{"formula": "Hf2O(PO4)2", "sg": "Cmce", "xc": "r²SCAN", "rms displacement at 298 K (O, a) [Å]": 0.097, "rms displacement at 298 K (O, b) [Å]": 0.090, "rms displacement at 298 K (O, c) [Å]": 0.086}
{"formula": "Sr2IrNbO6", "sg": "C2/m", "case": "p-type carriers", "xc": "r²SCAN+SOC", "remark": "The undoped crystal's own electrons and holes change the coefficient by 10 μV/K or more up to 10¹⁸ per cm³ at 900 K, and the second set's often at heavier doping and lower temperature too. Those values hang on the gap, and on giving electrons and holes the same relaxation time. r2SCAN usually makes a gap too narrow. HSE06 gives these bands a gap of 2.55 eV", "Seebeck coefficient at 600 K (doping 1e+18 per cm³) [μV/K]": 807, "Seebeck coefficient at 600 K (doping 1e+19 per cm³) [μV/K]": 609, "Seebeck coefficient at 600 K (doping 1e+20 per cm³) [μV/K]": 411, "Seebeck coefficient at 600 K (doping 1e+21 per cm³) [μV/K]": 214}
{"formula": "TiPN3", "sg": "Amm2", "case": "evaluated at temperature T = 600 K", "xc": "r²SCAN", "frequency below which heat is carried (50%) [cm-1]": 170, "frequency below which heat is carried (90%) [cm-1]": 520}
{"formula": "SrMgIr2Si", "sg": "P4/nmm", "xc": "r²SCAN", "superconducting temperature at other mu star (0.10) [K]": 0.00, "superconducting temperature at other mu star (0.16) [K]": 0.00}
{"formula": "aluminium monoselenide (AlSe)", "sg": "P6_3/mmc", "xc": "r²SCAN+rVV10", "rms displacement along one axis at 0 K (Al) [Å]": 0.055, "rms displacement along one axis at 0 K (Se) [Å]": 0.046}
{"formula": "BaSb2Xe5F22", "sg": "Fmmm", "case": "holes", "xc": "r²SCAN+SOC", "remark": "The holes are so heavy that they may hop rather than move in bands, which the calculation assumes", "Seebeck coefficient at 300 K (doping 1e+18 per cm³) [μV/K]": 682, "Seebeck coefficient at 300 K (doping 1e+19 per cm³) [μV/K]": 483, "Seebeck coefficient at 300 K (doping 1e+20 per cm³) [μV/K]": 284, "Seebeck coefficient at 300 K (doping 1e+21 per cm³) [μV/K]": 69}
{"formula": "Ca2GaNbO6", "sg": "P2_1/c", "xc": "r²SCAN", "rms displacement along one axis at 298 K (Ca) [Å]": 0.083, "rms displacement along one axis at 298 K (Ga) [Å]": 0.060, "rms displacement along one axis at 298 K (Nb) [Å]": 0.055, "rms displacement along one axis at 298 K (O) [Å]": 0.078}
{"formula": "Ca3Bi2Te6", "sg": "R-3m", "xc": "r²SCAN+rVV10", "rms displacement along one axis at 298 K (Ca) [Å]": 0.108, "rms displacement along one axis at 298 K (Bi) [Å]": 0.117, "rms displacement along one axis at 298 K (Te) [Å]": 0.104}
{"formula": "L12 ScPd3", "xc": "r²SCAN", "superconducting temperature at other mu star (0.10) [K]": 0.00, "superconducting temperature at other mu star (0.16) [K]": 0.00}
{"formula": "wurtzite indium monophosphide", "sg": "P6_3mc", "xc": "r²SCAN+rVV10", "isochoric specific heat at 298 K [J/(g K)]": 0.309}
{"formula": "Na2PdC2", "sg": "P-3m1", "xc": "r²SCAN", "Frohlich coupling (hole)": 1.7, "Frohlich coupling (electron)": 0.75}
{"formula": "RuGa3", "sg": "P4_2/mnm", "xc": "HSE06+SOC", "undoped carriers of each sign (600 K) [per cm³]": 3.8e+16, "undoped carriers of each sign (900 K) [per cm³]": 1.2e+18}